tetragonal B₄PAsSb₂ in I4̄2m by WC → conduction-band effective mass 0.29 m₀
cubic BaF₂, at 7.5 GPa by LDA (VWN) → conduction-band effective mass 0.47 m₀
zinc-blende ZnS, at 1.5 GPa by AM05 → conduction-band effective mass 0.18 m₀ [measured: ZnS (zincblende, F-43m) at ambient pressure: electron mass 0.34 m_e (average mass at zone centre)]
trigonal AlBNP in P3m1, +1% uniaxial strain along [11-20] by DFT-PBEsol (remark: doubtful) → conduction-band effective mass 0.42 m₀
MgZnSe2 in P63mc by DFT-PBEsol → conduction-band effective mass 0.13 m₀
cubic KH in Fm3̄m, on the lattice of RbH by rSCAN → conduction-band effective mass 0.54 m₀
tetragonal CaMoO₄ in I4₁/amd, on the lattice of CaCrO4 by DFT-PBEsol → conduction-band effective mass 1.03 m₀
cubic Au₂S in Pn3̄m, at 1 GPa by DFT-PBE → conduction-band effective mass 0.45 m₀
LiO3Br in R3m by LAK → conduction-band effective mass 0.75 m₀
cubic NaI in Fm3̄m by DFT-r2SCAN → conduction-band effective mass 0.28 m₀
Rb2NaRhF6 in Fm-3m, on the lattice of K2NaRhF6 by LDA (VWN) → conduction-band effective mass 1.81 m₀
β-NaN₃ by PBEsol+D3(BJ) → conduction-band effective mass 1.50 m₀